ZnSiSbP (space group I212121) / r2SCAN0 / calculated band gap 1.87 eV